Computed values

Compound & Symmetry & Case & Theory & Remark & Result \\
\hline
a-InGaZnO$_{4}$ at a low density of 5.53 g/cm³ & - & O atom (of those within 4 Å) whose 1s level changes most at an O vacancy (charge +2) & r2SCAN ΔSCF & not checked against measurements; a learned potential made the glass; without the cell's charged background, about 0.2 eV higher per unit of positive charge; some sites include a lasting rearrangement of the glass & core-level O 1s binding-energy shift (relative to its element's mean in the defect-free film, mean over the 4 sites where it's bonded to 1 In, 1 Ga and 2 Zn) 0.44 eV \\
a-InGaO (In:Ga = 2:1) & - & O atom (of a hydroxyl; neighbours Ga at 1.98 Å (which has 3 O), In at 2.28 Å (5 O), In at 2.30 Å (6 O); H at 1.009 Å; 1.01 Å from the defect) at interstitial H (charge -1; as a hydroxyl; nearest metals Ga at 2.4 Å, In at 2.7 Å, In at 2.8 Å, In at 2.8 Å and In at 3.2 Å) & HSE06 ΔSCF on r2SCAN geometries & a learned potential made the glass; it may ionize in a larger cell; metals trap two of the electrons, and in HSE06 such forms are almost never as stable as charge +1; without the cell's charged background, about 0.2 eV higher per unit of positive charge & core-level O 1s binding-energy shift (relative to its element's mean in the defect-free film) 1.21 eV \\
bare rutile-phase SnO$_{2}$ (110) substrate & - & O atom (in ClMoO2; bonded to Mo, and to Sn of the surface) of the adsorbed product of the step MoO2Cl2 → MoO2Cl* + Cl*, coverage 0.78 per nm² & r2SCAN ΔSCF on r2SCAN+rVV10 geometries & not checked against measurements; the product may have lower forms; less sure, as electrons probably drifted into a level that the hole pulls down & core-level O 1s binding-energy shift (relative to O bonded to Mo in gaseous MoO2Cl2) -1.21 eV; final-state (screening) part of the O 1s shift (relative to O bonded to Mo in gaseous MoO2Cl2) -1.64 eV \\
amorphous In-Ga-Zn oxide (In:Ga:Zn = 1:1:4) & - & O atom (of a hydroxyl; neighbours Zn at 2.01 Å (which has 4 O), Zn at 2.12 Å (4 O), In at 2.14 Å (5 O); H at 1.011 Å; 1.01 Å from the defect) at interstitial H (charge +1; as a hydroxyl; nearest metals Zn at 2.3 Å, Zn at 2.4 Å, Zn at 2.4 Å, In at 2.5 Å and Zn at 2.6 Å) & HSE06 ΔSCF on r2SCAN geometries & a learned potential made the glass; includes a lasting rearrangement of the glass; without the cell's charged background, about 0.2 eV higher per unit of positive charge & core-level O 1s binding-energy shift (relative to its element's mean in the defect-free film) 1.48 eV \\
Ga$_{2}$O$_{3}$ (amorphous) & - & O atom (neighbours Ga at 1.84 Å (which has 4 O), Ga at 1.88 Å (4 O), Ga at 1.95 Å (5 O); 2.58 Å from the defect) at interstitial H (charge -1; as H on metal; nearest metals Ga at 1.6 Å, Ga at 2.5 Å, Ga at 2.6 Å, Ga at 2.8 Å and Ga at 3.7 Å) & HSE06 ΔSCF on r2SCAN geometries & not checked against measurements; a learned potential made the glass; usually not the lowest form at this charge; includes a lasting rearrangement of the glass; without the cell's charged background, about 0.2 eV higher per unit of positive charge & core-level O 1s binding-energy shift (relative to its element's mean in the defect-free film) 0.14 eV \\
hexagonal La$_{2}$O$_{3}$ & P$\bar{3}$m1 & H-O pair (H$_\text{i}$–O$_\text{i}$), charge -1, on the O site with 6 La at 2.73 Å, atom: O with 1 H at 1.19 Å, 3 La at 2.28 to 2.36 Å and 2 O at 2.33 to 2.55 Å, part of the defect & PBEsol ΔSCF on r2SCAN geometries & such values missed their lab check & core-level O 1s binding-energy shift (relative to the mean over O's sites in the perfect crystal) 0.11 eV \\
periclase (MgO) & - & H in an interstitial position (H$_\text{i}$), charge -1, atom: O with 6 Mg at 1.97 to 2.24 Å, 2.1 Å from the defect & PBEsol ΔSCF on r2SCAN geometries & such values missed their lab check & core-level O 1s binding-energy shift (relative to the perfect crystal) -1.22 eV \\
amorphous In-Zn oxide (In:Zn = 1:2) & - & O atom (of a hydroxyl; neighbours Zn at 2.02 Å (which has 4 O), In at 2.16 Å (5 O), In at 2.34 Å (6 O); H at 1.010 Å; 1.01 Å from the defect) at interstitial H (charge +1; as a hydroxyl; nearest metals Zn at 2.4 Å, Zn at 2.6 Å, Zn at 2.6 Å, In at 2.7 Å and In at 2.8 Å) & HSE06 ΔSCF on r2SCAN geometries & a learned potential made the glass; without the cell's charged background, about 0.2 eV higher per unit of positive charge & core-level O 1s binding-energy shift (relative to its element's mean in the defect-free film) 1.54 eV \\
low quartz (SiO$_{2}$) & - & P-Sn pair (P$_\text{Si}$–Sn$_\text{Si}$), charge +1, atom: O with 1 P at 1.52 Å and 1 Sn at 1.98 Å, 1.5 Å from the defect & r2SCAN ΔSCF & such values missed their lab check & core-level O 1s binding-energy shift (relative to the perfect crystal) 1.82 eV; initial-state part of the O 1s shift (relative to the perfect crystal) 2.21 eV; final-state (screening) part of the O 1s shift (relative to the perfect crystal) -0.39 eV \\
HfO2 on In-terminated InAs(001) & - & O atom (bonded to 3 Hf at 2.13 to 2.40 Å and 1 In at 2.19 Å; 1.6 Å into the amorphous HfO2 from the interface) in a stack & HSE06 ΔSCF & atoms' shifts narrowly missed their lab check; one small model of the interface & core-level O 1s binding-energy shift (relative to the mean line inside the amorphous HfO2) 0.12 eV \\
amorphous In2O3 & - & O atom (neighbours In at 2.08 Å (which has 5 O), In at 2.15 Å (6 O), In at 2.15 Å (6 O); 3.3 Å from the defect) at an O vacancy holding one H (charge +1; as H on metal; the missing O was bonded to 3 In; nearest metals In at 2.3 Å, In at 2.7 Å, In at 2.8 Å, In at 2.8 Å and In at 3.6 Å) & HSE06 ΔSCF on r2SCAN geometries & not checked against measurements; a learned potential made the glass; without the cell's charged background, about 0.2 eV higher per unit of positive charge & core-level O 1s binding-energy shift (relative to its element's mean in the defect-free film) -0.42 eV \\
a-InGaO (In:Ga = 1:5) & - & O atom (neighbours Ga at 1.81 Å (which has 4 O), Ga at 1.97 Å (5 O), In at 2.10 Å (5 O); 2.43 Å from the defect) at interstitial H (charge -1; as H on metal; nearest metals Ga at 1.5 Å, Ga at 2.5 Å, In at 2.5 Å, Ga at 3.0 Å and Ga at 3.2 Å) & LAK ΔSCF on r2SCAN geometries & not checked against measurements; a learned potential made the glass; usually not the lowest form at this charge; includes a lasting rearrangement of the glass; without the cell's charged background, about 0.2 eV higher per unit of positive charge & core-level O 1s binding-energy shift (relative to its element's mean in the defect-free film) -0.68 eV \\